Simulation summary

Crystal & Symmetry & Functional & Electron effective mass at 6° from the b axis [m₀] & me* (8° from [100]) [m₀] & Electron effective mass me* at 3° from the (001) normal [m₀] \\
\hline
triclinic As1 F7 Pb1 & #2 & r2SCAN+rVV10 & 0.66 & 1.3 & 2.3 \\